Computed values

Calculations on wz-Zn$_{0.67}$Mg$_{0.33}$O with Zr and compensating vacancies on 4.17% and 4.17% of the cation lattice sites, respectively (zero pressure, one Zn$_{28}$Mg$_{16}$Zr$_2$O$_{48}$ SQS, single-domain state) with HSE (remark: not checked against measurements) yield an elastic constant C11 of 186 GPa, an elastic constant C12 of 105 GPa, an elastic constant C13 of 89 GPa, an elastic constant C33 of 137 GPa and an elastic constant C44 of 48 GPa. Calculations on polar Pca2₁ ZrO$_2$ with anion-site N at 3.12% and charge-compensating O vacancies at 1.56% of the O sites ((001) film, ε$_{biaxial}$ = +2%, Zr$_{32}$O$_{61}$N$_2$ per cell, monodomain, long axis ∥ x_1, P (vs. fluorite) along +x_3) with r²SCAN+rVV10 (remark: not checked against measurements) yield an elastic constant C11 of 269 GPa, an elastic constant C22 of 359 GPa, an elastic constant C33 of 355 GPa, an elastic constant C23 of 112 GPa, an elastic constant C13 of 79 GPa and an elastic constant C12 of 83 GPa. Calculations on polar orthorhombic (Pca21) Hf0.5Zr0.5O2 (stress-free, one quasi-random Hf16Zr16O64 cell, single domain, axis 1 the long one and 3 along the polarization as counted from fluorite) with r²SCAN+rVV10 (remark: not checked against measurements) yield an elastic constant C11 of 396 GPa, an elastic constant C22 of 404 GPa, an elastic constant C33 of 391 GPa, an elastic constant C23 of 131 GPa, an elastic constant C13 of 116 GPa and an elastic constant C12 of 154 GPa. Calculations on wurtzite AlN alloyed with In at 8.33% of the cation sites ((0001) film, -3% epitaxial strain, one Al$_{44}$In$_4$N$_{48}$ SQS supercell, single-domain state) with r²SCAN (remark: not checked against measurements) yield an elastic constant C11 of 439 GPa, an elastic constant C12 of 180 GPa, an elastic constant C13 of 112 GPa, an elastic constant C33 of 453 GPa and an elastic constant C44 of 102 GPa.